1. HfTiSiGe [Pmmm, orthorhombic]: PET-OMat-S (machine-learned potential) atomic volume 17.0 A^3/atom
2. Pd2GeSi [Pm]: PET-OMat-S (machine-learned potential) atomic volume 15.9 A^3/atom